Calculated properties

Compound	Symmetry	Case	Theory	Remark	Result	lab value
SiCl(CH3)3 + CH3CH2OH → Si(CH3)3(OCH2CH3) + HCl (gas-phase protonolysis)	-	-	ωB97M-V//ωB97X-D3(BJ)	-	Eckart tunneling factor at the highest transition state (100 °C) 1; Eckart tunneling factor at the highest transition state (200 °C) 1; Eckart tunneling factor at the highest transition state (300 °C) 1; Eckart tunneling factor at the highest transition state (400 °C) 1	-
Ge4Se3S	P-1	interstitial K, an ordered alloy	r2SCAN+rVV10	this charge state isn't settled	distance from the K atom to its nearest neighbour, S (charge +1) 2.68 Å	-
pre-reaction adduct of Ir(Me-amd)(CO)2 and CH3OH on the gas-phase oxidative-addition path to IrH(Me-amd)(CH3O)(CO)2	-	singlet; Me-amd: N,N'-dimethylacetamidinate	PW6B95-D3(BJ)//ωB97X-D3(BJ)	not checked against measurements	enthalpy at 298 K relative to the separated reactants -23.8 kJ/mol	-
the reaction Co(tmeda)Cl2* → Co(CH3N(CH3)CH2CHN(CH3)CH3)Cl2* + H* on Si-terminated CoSi2(111) precovered with 6.1 I per nm²	-	1.49 nm² cell, tmeda: tetramethylethylenediamine	rev-vdW-DF2	this method missed its lab check on clean surfaces' barriers; an adsorbed state may be short-lived; the barrier may be too high, as the path starts above the reactants' lowest state; the layer rearranges into a higher form than its reference, and a lower one may exist; the search may have missed a lower arrangement of the layer	activation barrier from the adsorbed reactant 2.31 eV	-
Ir(100) + 6.8 N/nm² (adsorbed on the bare surface)	-	reaction NH3(g) → N(surface) + 3/2 H2(g), 1.18 nm² surface cell	rev-vdW-DF2//r2SCAN+rVV10	r2SCAN+rVV10 missed its lab check	mean reaction energy (from zero up to this coverage) 0.65 eV	-
amorphous InGaZnO4 of low density (5.24 g/cm³)	-	O atom (of a hydroxyl; neighbours Zn at 1.90 Å (which has 4 O), In at 2.14 Å (5 O); H at 0.972 Å; 0.97 Å from the defect) at interstitial H (charge +1; as a hydroxyl; nearest metals Zn at 2.5 Å, In at 2.7 Å, Zn at 3.0 Å, Zn at 3.1 Å and Ga at 3.4 Å)	r2SCAN with a full core hole	such values missed their lab check; a learned potential made the glass; includes a lasting rearrangement of the glass	shift of the onset of the O K-edge absorption (relative to the same atom without the defect) 1.71 eV; shift of the centroid of the O K-edge absorption (relative to the same atom without the defect) 0.72 eV	-
a-Ga-Zn-O (cation ratio Ga:Zn = 2:1)	-	metal with a share of the trapped electrons at interstitial H (charge -1; with two electrons trapped on metals)	LAK ΔSCF on r2SCAN geometries	not checked against measurements; a learned potential made the glass; without the cell's charged background, about 0.2 eV higher per unit of positive charge; some sites aren't minima in HSE06; most sites include a lasting rearrangement of the glass	core-level Ga 2p binding-energy shift (relative to its element's mean in the defect-free film, mean over 39 sites where that is Ga) -0.51 eV; core-level Ga 2p binding-energy shift (relative to its element's mean in the defect-free film, lowest of 39 sites where that is Ga) -1.07 eV; core-level Ga 2p binding-energy shift (relative to its element's mean in the defect-free film, highest of 39 sites where that is Ga) 0.05 eV; core-level Ga 2p binding-energy shift (relative to its element's mean in the defect-free film, mean over the 34 sites where it's bonded to 3 O) -0.53 eV; core-level Ga 2p binding-energy shift (relative to its element's mean in the defect-free film, mean over the 3 sites where it's bonded to 4 O) -0.41 eV	-
cobalt (20-21) surface	P6_3/mmc	vicinal, unreconstructed, terrace plane: (10-11), terrace termination: short d12, edge termination: 2nd lowest PBEsol energy, min. CN: 6 (Co)	RPBE on rescaled PBEsol geometries	not checked against measurements	work function 4.24 eV	Co (phase not stated): work function 5 eV (typical literature value)
O_i in a-In-Ga-Zn-O (In:Ga:Zn = 1:4:1)	-	averaged over sites	HISS + transition-state theory with r2SCAN prefactors	a learned potential made the glass; not checked against measurements; it may sooner change its charge at some sites; a lower hop is often missed; leaves out hops that are too fast for the theory, which lowers the mean	log10 of the lowest-barrier hop's rate per second (charge -2, the spare oxide ion moves on, at 100 °C) -1.3; log10 of the lowest-barrier hop's rate per second (charge -2, the spare oxide ion moves on, at 250 °C) 2.7; log10 of the lowest-barrier hop's rate per second (charge -2, the spare oxide ion moves on, at 400 °C) 5.0	-
α-cristobalite SiO2(101) surface with 4.9 single silanol groups per nm²	-	band of the O-H stretch of OH bonded to Si (one mode per cell) at the reacting site before the step B-O-H* + Hf(NMe2)4 → B-O-Hf(NMe2)3* + HNMe2 (earlier: BCl3 binds at O-H and loses Cl as HCl, then H2O replaces the grafted group's Cl with OH, releasing HCl (twice)), cell area 1.6 nm²	DFT-PBEsol	-	mean length of the stretching bonds 0.976 Å	-
restructured C54 TiSi2(001) with 15.3 F nm⁻² adsorbed on the initially bare surface	-	reaction F(g) → F(surface), 1.57 nm² surface cell	RPBE//r2SCAN+rVV10	not checked against measurements; a rebuilt layer, which a real surface needn't reach	mean reaction energy (from zero up to this coverage) -4.76 eV	-
platinum diffusion along the (11-21)[1-100] symmetric tilt grain boundary in hexagonal close-packed ruthenium	-	-	DFT-PBEsol	the same calculation in r2SCAN missed its lab check	activation energy including any defect formation (along [1-100]) 3.51 eV; activation energy including any defect formation (along [11-2-6]) 3.51 eV; activation energy in the easiest direction minus the bulk's -1.83 eV; activation energy in the easiest direction minus the bulk's, plus the segregation energy -1.97 eV	-
SiHCl3 adsorbed on fluorinated anatase TiO2(101), with 5.2 terminal F and 5.2 bridging F per nm²	-	adsorbed as the whole molecule, 0.86 per square nanometre	r2SCAN+rVV10	not checked against measurements	adsorption energy (negative if bound) -0.35 eV	-
CH3CH(CH3)NCHCH3 on the (101) face of Al/Cu-terminated θ-CuAl2	-	-	r2SCAN+rVV10//rev-vdW-DF2	the same calculation in rev-vdW-DF2 missed its lab check	adsorption energy (negative if bound) -1.43 eV; formation energy (against CH4(g), NH3(g) and H2(g)) 3.70 eV	-
bare Pt(111) surface	-	ordered monolayer of the amine C12H27N (R-NH2 → RNH2*, R = dodecyl), grafting density 3.75 molecules/nm², 1 per simulation cell	rev-vdW-DF2	this kind of calculation missed its lab check	monolayer thickness (from the uncoated surface's top atom to the molecules', not counting H) 12.1 Å	-
gallium nitride	-	interstitial Be next to a Sc dopant on a Ga site (Be_{i}–Sc_{Ga}), q = +2, point group Cs	HSE06 at r2SCAN's lattice	-	mean distance from Be to 3 N neighbours (for the defect's Be) 1.660 Å	-
RuTi	Pm-3m	cleavage on the (111) plane, cut between atomic planes 0.89 Å apart, with Ti outermost on one side and Ru on the other	DFT-r2SCAN	r2SCAN probably overstates the clean faces' magnetism	rigid separation energy (at a rigid opening of 0.15 Å) 0.143 J/m²; rigid separation energy (at a rigid opening of 0.3 Å) 0.505 J/m²; rigid separation energy (at a rigid opening of 0.45 Å) 0.999 J/m²; rigid separation energy (at a rigid opening of 0.6 Å) 1.559 J/m²; rigid separation energy (at a rigid opening of 0.66 Å) 1.789 J/m²; rigid separation energy (at a rigid opening of 0.8 Å) 2.323 J/m²	-
otherwise hydrogen-covered silicon (110) face	-	band of the Si-H stretch of SiH bonded to Ge and two Si (one mode per cell) beside the reacting site before the step Si2H6(g) → Si2H5* + H* (at two bonded surface atoms (bare Ge and bare Ge)), cell area 1.3 nm²	r2SCAN+rVV10	-	mean length of the stretching bonds 1.497 Å; Cartesian force constant between the bond's two atoms (along the bond) 15.6 eV/Å²	-
bare (1-102) surface of α-Al2O3	-	Cl atom (bonded to Al of the surface; accepting an H bond from O) of reacted HCl (split into Cl (on Al) and H (on O)), areal coverage of 0.82 per square nanometer	HSE06 ΔSCF on r2SCAN+rVV10 geometries	its lab check passed, but had no case like this; other products may be lower	core-level Cl 2p3/2 binding energy (from the vacuum level of the adsorbate-free surface, calibrated to one measured line) 203.56 eV	-
bare Ge(100), with buckled dimers (p(2×2))	-	surface Ge atom (bonded to 3 Ge, and to C of the adsorbate; 0.5 Å below the adsorbate-free surface's top heavy atom) beside intact adsorbed Pt(MeCp)Me3, coverage 0.78 per nm²	PBEsol ΔSCF on r2SCAN+rVV10 geometries	its lab check passed, but had no case like this; partly dissociated, with a bond stretched by over 18%; a 3p hole stands in for the 3d one; at best metastable, as a reacted form is lower	core-level Ge 3d5/2 binding energy (from the vacuum level of the adsorbate-free surface, calibrated to one measured line) 33.91 eV; core-level Ge 3d5/2 binding-energy shift (relative to the substrate's own line) 0.08 eV	-
aqueous cleavage of the Si-O bond of Si(SiH3)3-OH (a cluster model of silicon) by F⁻	-	3 additional explicit water molecules, 1 M etchant, associative mechanism	DLPNO-CCSD(T)/CBS//B3LYP-D4 plus ωB97M-V/SMD solvation	this method missed its lab check	Gibbs energy of the reactant complex relative to the separated reactants (25 °C) 19.5 kJ/mol; Gibbs energy of the product complex relative to the separated reactants (25 °C) 93.7 kJ/mol	-
gallium antimonide	F-43m	gallium recoil atom, E_PKA = 24.8 eV, one run, T = 0 K, 144 atoms, CN = 4 (Sb), initial velocity along [-1 0.15 0.55], 46° off the PKA→bonded neighbor vector, impact parameter b = 1.2 Å to Sb 4.9 Å ahead	HSE06 on r2SCAN geometries	not checked against measurements	potential energy over the perfect crystal's (at the trajectory's highest frame) 19.40 eV	-
vacancy-compensated Eu-doped Hf0.5Zr0.5O2 in the antipolar Pbca structure, 18.8% Eu on cation sites, 4.69% V_O on O sites	-	zero external stress, random alloy modelled by one Hf13Zr13Eu6O61 SQS	r2SCAN+rVV10	not checked against measurements; the antipolar phase is strongly distorted; a more distorted form of the stress-free antipolar phase is lower	shortest edge of the pseudocubic cell 5.117 Å; middle edge of the pseudocubic cell 5.157 Å; longest edge of the pseudocubic cell 5.242 Å	-
zinc-blende SiGe	F-43m	interstitial O next to a vacant Si site (O_{i}–Va_{Si}), chemically ordered alloy, total spin moment of 1 μ_B in the -1 charge state and 0 μ_B in the -2 charge state	DD-r2SCAN	the same atoms are lower as another defect; such values missed their lab check	vertical emission energy if radiative (electron capture at charge -1) 0.09 eV; vertical photoionization energy (electron release from charge -2) 0.37 eV; vertical emission energy if radiative (hole capture at charge -2) 0.73 eV; vertical photoionization energy (hole release from charge -1) 1.01 eV	-
amorphous Ga2O3	-	Ga atom (with a share of the trapped electrons; neighbours O at 1.95, 1.97, 1.99 and 2.04 Å; nearest metal Ga at 2.44 Å; 2.59 Å from the defect) at interstitial H (charge -1; as a hydroxyl; nearest metals Ga at 2.4 Å, Ga at 2.6 Å, Ga at 3.0 Å, Ga at 3.4 Å and Ga at 3.4 Å)	DFT-r2SCAN	a learned potential made the glass; metals trap two of the electrons; includes a lasting rearrangement of the glass	gain of s electrons in the atom's sphere (relative to the same atom without the defect) 0.11	-
adsorbate-free GaP(110)	-	reaction Bi (adatom) + P (top layer) → Bi (top layer) + P (adatom) (incorporation of an adatom), 1.25 nm² surface cell	HSE06-D3(BJ)//r2SCAN+rVV10	not checked against measurements	incorporation energy (negative if favourable) 0.91 eV	-
CH2CNH(ads) → CH2CN(ads) + H(ads) on Al/Cu-terminated η2-CuAl(001) in the b < c < a axis setting	-	-	rev-vdW-DF2	this method missed its lab check	activation barrier from the adsorbed reactant 1.52 eV; energy of the transition state relative to the gas-phase reactant -1.29 eV	-
EtSH adsorbed on bare ZrN(100)	-	coverage 0.73 per nm², intact	r2SCAN+rVV10	-	shortest bond from adsorbate S to surface Zr 2.82 Å; largest change in S-C bond length on adsorption 0.014 Å; largest change in S-H bond length on adsorption 0.010 Å	-
bare Cu2O(111)	-	ordered monolayer of the carboxylic acid C8H8O2 (R-COOH → RCOO* + H*, R = benzyl, H* on a surface anion), 4.84 molecules per nm², 3 per cell	rev-vdW-DF2	a non-stoichiometric surface may be more stable; not every molecule is bonded to the surface; protons moved, so the layer isn't quite the equation's product; includes a rearrangement of the surface	mean number of bonds to the surface 0.67 per molecule; mean bond length from the molecule's O to the surface's Cu 1.87 Å	-
GeAsSe	Pnna	interstitial B (B_{i})	DFT-HSE06	a lower state may be missing; the guest may have taken a host atom's site; a charge may not be stable; this method missed its lab check on levels	zero phonon line (hole capture at charge 0) 1.31 eV; relaxation energy (hole capture at charge 0) 0.91 eV	-
the reaction Ta(CH3)(NH)Cl* → Ta(CH3)Cl* + NH* on N-terminated ε-TaN(10-11)	-	-	harmonic transition-state theory on r2SCAN+rVV10//rev-vdW-DF2	the same calculation in rev-vdW-DF2 missed its lab check on barriers; the saddle has no imaginary mode on a rigid slab	log10 of the forward rate constant in s⁻¹ (200 °C) 1.1; log10 of the forward rate constant in s⁻¹ (300 °C) 3.1; log10 of the forward rate constant in s⁻¹ (400 °C) 4.5; log10 of the backward rate constant in s⁻¹ (300 °C, per site at unit coverages) 8.0	-
amorphous In-Zn oxide (In:Zn = 1:5)	-	Zn atom (bonded to 4 O at 1.86 to 2.04 Å), defect-free, quenched sample 5	LAK on r2SCAN geometries	such values missed their lab check; a learned potential made the glass	quadrupole coupling C_Q of ⁶⁷Zn -26.3 MHz	-